the aqueous conversion of [Cr(C2H7NO)(C2H8NO)(OH)(H2O)2]³⁺ (octahedral, quartet, ligand bound by 2 alcohol OH and 1 amine N, protonated at amine N and coordinated alcohol O ×2) to [Cr(C2H7NO)(C2H8NO)(OH)(H2O)3]³⁺ (octahedral, quartet, ligand bound by 1 alcohol OH and 1 amine N, protonated at alcohol O, amine N and coordinated alcohol O) (balanced by liquid water; ligand, in any protonation state: ethanolamine) was studied in PBE0-D3(BJ)/SMD//B3LYP-D4 with no outer waters (remark: not checked against measurements), where its Gibbs energy change under standard-state conditions at 25 °C equals 8.9 kJ/mol. Within B3LYP-D4/C-PCM, the aqueous-phase hydrolysis of the In-P linkage by H3O⁺ in the In(OH)2(H2O)-PH2 cluster representing InP (1 further explicit water, etchant at 1 mol/L, hydrolysis) (remark: this method missed its lab check; the metal has fewer neighbors than in many solids, so may react far more easily than its film; the metal may hold too few waters; with so few waters the barrier may be far off; ωB97M-V's barriers on metals are below measured ones) is found to have a ΔG at 25 °C from the lower to the upper of the two points defining the ωB97M-V barrier of 95.1 kJ/mol. A C–Sn defect pair (C_O–Sn_Hf) in monoclinic HfO2 (P2_1/c, no. 14) (charge -1, spin 1/2, on the O site with 4 Hf at a mean 2.20 Å, about C1 symmetry, nucleus: O with 3 Hf at 2.08 to 2.14 Å, 2.68 Å from the atom with the most spin) was studied in DD-PBE0 on HSE06 geometries (remark: this charge is never the stable one), where its isotropic part of the ¹⁷O hyperfine tensor equals -13.7 MHz, its ¹⁷O anisotropic hfi parameter (A∥ − a)/2 equals -7.38 MHz, its CQ(¹⁷O) equals 1.56 MHz and its Voronoi spin population of the atom equals 0.045 electrons. gaseous SiH2(NsBu2) (name: (di-sec-butylamido)dihydridosilicon) was studied in binary-encounter-Bethe (BEB) theory on G0W0 levels//ωB97X-D3(BJ) (remark: not checked against measurements), where its total electron-impact ionization cross section at 8 eV equals 0.170 Å², its total electron-impact ionization cross section at 10 eV equals 0.657 Å², its total electron-impact ionization cross section at 12 eV equals 1.38 Å², its total electron-impact ionization cross section at 15 eV equals 4.44 Å², its total electron-impact ionization cross section at 20 eV equals 11.3 Å² and its total electron-impact ionization cross section at 30 eV equals 21.2 Å². a single adatom of W on Ru(0001) with one quarter of its top-layer sites taken by Zn was studied in PBEsol (remark: the same calculation in r2SCAN+rVV10 missed its lab check on metal adatoms; the added element's arrangement is assumed), where its adatom adsorption energy E_ads (gas-phase atom as zero, negative if bound) equals -7.825 eV. the formation of Co(CO)3* and CO* from Co(CO)4* on the Co/Si-terminated (100) facet of CoSi already carrying 13.7 Si adatoms per nm² (1.17 nm² cell) was studied in harmonic transition-state theory on optB88-vdW//rev-vdW-DF2 (remark: the same calculation in rev-vdW-DF2 missed its lab check on clean surfaces' barriers; the surface itself rearranges; the saddle has no imaginary mode on a rigid slab; may be too fast, as any rise to the separated fragments isn't counted), where its log10 k_fwd (s⁻¹) at 200 °C equals 10.3, its log10 k_fwd (s⁻¹) at 300 °C equals 10.8 and its log10 k_fwd (s⁻¹) at 400 °C equals 11.0. Within harmonic transition-state theory on rev-vdW-DF2, the reaction Ni(Me-amd)* → Ni(CH3NC(CH3)NCH2)* + H* on Ni/Si-terminated NiSi(010) (axes b < a < c) (Me-amd: N,N'-dimethylacetamidinate) (remark: this method missed its lab check on barriers) is found to have a log10 k_fwd (s⁻¹) at 200 °C of 1.7, a log10 k_fwd (s⁻¹) at 300 °C of 3.6, a log10 k_fwd (s⁻¹) at 400 °C of 4.9 and a common logarithm of the rate constant of the back reaction in s⁻¹ per site, at 300 °C and unit coverages of -2.3. the dissociation of adsorbed SiH(CH3)3 to adsorbed SiH(CH3)2 and CH3 on the Mo(110) surface with N(CH3)2 preadsorbed at a coverage of 4.5 nm⁻² (1.12 nm² cell) was studied in harmonic transition-state theory on RPBE//rev-vdW-DF2 (remark: the layer rearranges into a higher form than its reference, and a lower one may exist; the barrier may be too low, as DFT didn't follow the whole path; may be too fast, as any rise to the separated fragments isn't counted; the reactant is unbound in this method, so this means little), where its log10 k_fwd (s⁻¹) at 200 °C equals -17.6, its log10 k_fwd (s⁻¹) at 300 °C equals -12.4 and its log10 k_fwd (s⁻¹) at 400 °C equals -8.8. a single Fe adatom at an A step (with a square microfacet) of Os(0001) was studied in r2SCAN+rVV10 (remark: this method missed its lab check on metal adatoms), where its atomic adsorption energy at the ascending step edge, relative to the free atom (negative if bound) equals -5.618 eV. A Nb–vacancy defect pair (Nb_Zr–V_O) in monoclinic ZrO2 (P2_1/c, no. 14) (charge 0, spin 1/2, on the O site with 4 Zr at a mean 2.21 Å, about C1 symmetry, nucleus: Zr with 7 O at 2.05 to 2.27 Å, 3.57 Å from the atom with the most spin) was studied in HSE06 (remark: hardly checked against measurements for such a metal; the isotropic part is numerically unsure by about 3 MHz; the isotropic part lacks core polarization), where its smallest-magnitude principal value of the ⁹¹Zr hyperfine tensor equals -4.33 MHz, its intermediate-magnitude principal value of the ⁹¹Zr hyperfine tensor equals -5.15 MHz and its ⁹¹Zr principal hyperfine coupling constant of largest magnitude equals -5.97 MHz. Within PBEsol ΔSCF on r2SCAN+rVV10 geometries, a surface F atom (bonded to Hf of the adsorbate; accepting an H bond from N; 0.8 Å above the adsorbate-free surface's top heavy atom) beside reacted HfCl4 (turned into Cl4FHf (with F from the slab, on F and Ga)) on GaN(10-10), with one F on each top Ga and one H on each top N (coverage 1.01 per nm²) (remark: its lab check passed, but had no case like this; other products may be lower) is found to have a BE(F 1s) relative to E_vac of the surface prior to adsorption (single-line experimental calibration) of 690.37 eV. Within r2SCAN, a Zn atom (neighbours O at 2.08, 2.09, 2.13, 2.27 and 2.33 Å; H at 1.73 Å; nearest metal In at 2.88 Å; 1.73 Å from the defect) at two interstitial H from a split H2 (charge 0; as one H on metal and a hydroxyl; the metals nearest to either H are Zn at 1.7 Å, Zn at 2.0 Å, In at 2.5 Å, In at 2.6 Å and In at 2.6 Å) in amorphous In-Ga-Zn oxide (In:Ga:Zn = 5:1:3) (remark: such values missed their lab check; a learned potential made the glass) is found to have a ⁶⁷Zn quadrupolar coupling constant C_Q of -12.2 MHz and an asymmetry parameter η of the electric field gradient tensor of 0.29. The band of the symmetric Si-N stretch of NH bonded to two Si (mixed with the symmetric Si-C stretch of CH3 bonded to Si; rock of CH3 bonded to Si; one mode per cell) at the reacting site after the step N-H* + SiMe2(NMe2)2 → N-SiMe2(NMe2)* + HNMe2 on β-Si3N4(0001) covered with NH2 (6.0 nm⁻²) and NH (6.0 nm⁻²) (1.5 nm² cell) was studied in r2SCAN+rVV10 (remark: such values missed their lab check in r2SCAN+rVV10; the product may have lower forms; less sure, as it couples to atoms that were held), where its harmonic frequency ω equals 703 1/cm. An ordered monolayer of the carboxylic acid C8H8O2 (R-COOH → RCOO* + ½ H2, R = benzyl) on pristine NiAl(110) (4.33 molecules per nm², 2 per cell) was studied in rev-vdW-DF2 (remark: this kind of calculation missed its lab check; such tilts were far too large), where its average chain tilt angle with respect to the surface normal equals 47 degrees. Within RPBE on r2SCAN geometries, vacancy-mediated migration of Ga in titanium nitride TiN (Fm-3m, no. 225) (on N's site, paired with a vacancy of N) (remark: not checked against measurements) is found to have a vacancy–solute binding energy, positive for attraction of 0.09 eV. gaseous AlMe(iPr) (name: isopropyl(methyl)aluminium) was studied in G0W0@ωB97X-D3(BJ)//ωB97X-D3(BJ) (remark: not checked against measurements), where its vertical ionization energy from occupied level 1 (counted from the HOMO, degenerate levels as one) equals 7.2 eV, its vertical ionization energy from occupied level 2 (counted from the HOMO, degenerate levels as one) equals 9.2 eV, its vertical ionization energy from occupied level 3 (counted from the HOMO, degenerate levels as one) equals 9.6 eV, its vertical ionization energy from occupied level 4 (counted from the HOMO, degenerate levels as one) equals 11.7 eV, its vertical ionization energy from occupied level 5 (counted from the HOMO, degenerate levels as one) equals 12.0 eV and its vertical ionization energy from occupied level 6 (counted from the HOMO, degenerate levels as one) equals 12.1 eV. Mo replacing Al in ordered In0.25Al0.75P (P-43m, no. 215) (an ordered alloy) was studied in DD-RSH-CAM (remark: less sure for a partly filled d or f shell), where its (1+/0) defect level above the top of the valence band equals 1.24 eV, its (1+/0) defect level below the bottom of the conduction band equals 1.31 eV, its (0/1-) defect level above the top of the valence band equals 2.01 eV and its (0/1-) defect level below the bottom of the conduction band equals 0.54 eV. Sb on Si's site next to Zn on Si's site in diamond cubic Si (Fd-3m) (net spin 1 μB at charge 0 and 0 μB at charge -1) was studied in HISS (remark: from an extrapolated curve; such barriers missed their lab check, and real ones can be far lower), where its classical barrier to electron trapping by the defect in charge state 0, from configuration-coordinate curves equals 0.66 eV and its classical hole capture barrier at charge -1 from the configuration coordinate diagram equals 0.22 eV. Interstitial C (C_i) diffusion in sinoite (Si2N2O) (path: the lowest for long-range travel along one line, charge -2) was studied in HSE06 (remark: a rival form or path lies close; not checked against measurements), where its lowest principal value of the elastic dipole difference, saddle point minus orientation-averaged ground state (positive = expansive) equals -12.1 eV, its ΔP2 (ΔP1 ≤ ΔP2 ≤ ΔP3), principal values of the saddle-point elastic dipole minus the orientation-averaged ground-state dipole, positive = expansive equals -3.2 eV and its highest principal value of the activation elastic dipole tensor (saddle point minus orientation-averaged ground state, positive for expansion) equals 6.1 eV. oxygen vacancy in amorphous mixed In–Sn oxide, metal ratio In:Sn = 5:1 (mean over 4 sites with 3 In + 1 Sn around the O site, Fermi level at the conduction band minimum, against ½O2) was studied in HSE06 (remark: a learned potential made the glass; not checked against measurements; some of its traps are shallow in r2SCAN, and may ionise in a larger cell; at some sites another trap is over 1 eV lower), where its defect formation energy E^f[X^q] for q = 0 equals 3.48 eV. Within HSE06, a near-interface V_Ga for SiO2 on polar-face Al0.25Ga0.75N (3.2 Å into the Al0.25Ga0.75N from interface 1, the metal face, (0001), of Al0.25Ga0.75N against SiO2, at a site bonded to 4 N, Fermi level at the VBM of Al0.25Ga0.75N, against α-Ga) (remark: one site in one model; not converged with the cell's size; a hybrid's energy for a metal is a doubtful reference; not checked against measurements) is found to have an E^f (q = -3) of 14.13 eV. An O atom (bonded to 4 Zn; 2.85 Å from the defect) at interstitial H (charge -1; as H on metal; nearest metals Zn at 1.6 Å, Zn at 1.9 Å, Zn at 2.7 Å, Ga at 2.9 Å and Zn at 3.3 Å) in amorphous mixed oxide of indium, gallium and zinc in the atomic proportions 1:3:6 was studied in r2SCAN (remark: such values missed their lab check; a learned potential made the glass; usually not the lowest form at this charge; includes a lasting rearrangement of the glass), where its C_Q(¹⁷O) equals 2.90 MHz and its asymmetry parameter η of the electric field gradient tensor equals 0.49. Within rev-vdW-DF2 on r2SCAN+rVV10 geometries, one Kr atom in amorphous Nb2O5 (at one cell's bottleneck, in a ring of 7 Nb and 7 O atoms, centred 1.97 Å from the nearest atom of the undisturbed glass, closest contact Kr to O 2.72 Å) (remark: not checked against measurements; a learned potential made the glass; bonds of the glass change) is found to have an activation energy of permeability (peak of the lowest-barrier path across the glass, gas-phase reference) of 3.00 eV and a diffusion barrier (highest point on the lowest-barrier path through the glass, relative to the lowest-energy site) of 2.39 eV. The reaction NH3(g) → NH2* + H* (dissociative adsorption) at two neighbouring top atoms (bare C and bare C) on otherwise H-passivated C(111) diamond surface (0.88 nm² cell) was studied in r2SCAN+rVV10 (remark: not checked against measurements; a structure isn't fully relaxed; its electronic state is in doubt), where its E_ads before reaction (negative = bound) equals -0.25 eV and its reaction energy ΔE, separated reactants → product equals -3.17 eV. a single Re adatom on bare RuAl(110) (unreacted with the surface) was studied in r2SCAN+rVV10 (remark: this method missed its lab check; the program warned about an electronic state; the slab's magnetism may be an artefact), where its energy gain on adsorption of an isolated atom, E(slab) + E(free atom) − E(adatom/slab) equals 5.63 eV. the product-side complex on the gas-phase ligand-exchange pathway from Hf(CH3)I3 + Al(CH3)3 to Hf(CH3)2I2 + Al(CH3)2I (singlet) was studied in ωB97M-V//ωB97X-D3(BJ) (remark: not checked against measurements), where its ΔH(298 K) relative to separated reactants equals -59.1 kJ/mol. a Si vacancy near the interface of pseudomorphic Ge on Si(001) (3.4 Å into the Si from interface 1, at a site bonded to 4 Si) was studied in HSE06 (remark: one site in one model; one charge is only metastable; a nearby site is lower; a lower state of another sort isn't counted; the defect moves or rebonds away from this site; this method missed its lab check; includes rebonding), where its E − Ev of Ge for the vertical -1 → -2 transition equals 0.15 eV, its E_relax after vertical transition (-1 → -2) equals 0.27 eV, its E − Ev of Ge for the vertical -2 → -1 transition equals -0.23 eV, its E_relax after vertical transition (-2 → -1) equals 0.12 eV and its ΔQ (-1/-2) equals 3.6 amu^½ Å. Within DLPNO-CCSD(T)/CBS//B3LYP-D4 plus ωB97M-V/SMD solvation, the reaction of the F⁻ ion with SiH(SiH3)(OH)-H (a cluster model of Si) in water that breaks the Si-H bond (3 further explicit waters, etchant at 1 mol/L, associative path) (remark: this method missed its lab check) is found to have a Gibbs free energy barrier at 25 °C (largest rise from the reactants or any preceding minimum) of 93.5 kJ/mol and a log10 of the reaction rate per bond in 1/s from the Eyring equation at 25 °C with 1 M etchant of -3.6. Re replacing Ga in zinc-blende GaP (in its lowest form at each charge) was studied in HSE06 (remark: a doubtful electronic state; not checked against measurements), where its thermodynamic transition level ε(+1/0) relative to the valence band maximum at a hydrostatic volumetric strain of -1.5% equals 0.375 eV, its thermodynamic transition level ε(+1/0) relative to the valence band maximum at a hydrostatic volumetric strain of +1.5% equals 0.414 eV, its charge transition level ε(+1/0) relative to the VBM at -2% biaxial strain in the (001) plane, most favorable defect orientation equals 0.307 eV, its thermodynamic transition level (+1/0) relative to the valence band maximum, uniaxial stress along [110] giving -1% strain, energetically preferred orientation equals 0.332 eV and its thermodynamic transition level (+1/0) relative to the valence band maximum, uniaxial stress along [110] giving +1% strain, energetically preferred orientation equals 0.365 eV. Within r2SCAN on HSE06 geometries, an Al–Be defect pair (Al_Si–Be_Si) in 4H-SiC (4H polytype, charge -1, spin 1, on the hexagonal site of Si and the hexagonal site of Si, about C1 symmetry, nucleus: Si with 4 C at 1.84 to 1.90 Å, 1.87 Å from the atom with the most spin) (remark: the ground state is unsure) is found to have a Voronoi spin population of the atom of 0.004 electrons. Within LAK on r2SCAN geometries, ZnSe (space group F-43m) doped with 6.9×10²⁰ cm⁻³ Ga occupying 3.12% of the Zn sublattice (periodic array of neutral dopants, at the undoped r2SCAN lattice, no spin-orbit coupling) (remark: not checked against measurements; its carriers are neither clearly free nor bound) is found to have a magnetic moment per dopant atom of 0.94 Bohr magnetons, an on-site magnetic moment of gallium of 0.29 Bohr magnetons and a magnetic moment on the atoms neighboring Ga of 0.33 Bohr magnetons. Within HSE06 ΔSCF on r2SCAN geometries, an O atom (neighbours Zn at 1.98 Å (which has 4 O), Zn at 2.01 Å (4 O), Zn at 2.02 Å (4 O), Zn at 2.14 Å (4 O), Zn at 2.24 Å (4 O); 2.37 Å from the defect) at an O vacancy (charge +2; the missing O was bonded to 4 Zn; nearest metals Zn at 1.7 Å, Zn at 2.4 Å, Zn at 2.7 Å, Zn at 2.9 Å and In at 3.1 Å) in indium zinc oxide (amorphous, 1 In per 5 Zn) (remark: not checked against measurements; a learned potential made the glass; includes a lasting rearrangement of the glass; without the cell's charged background, about 0.2 eV higher per unit of positive charge) is found to have an O 1s core-level binding energy shift relative to the O average in the defect-free film of 0.57 eV.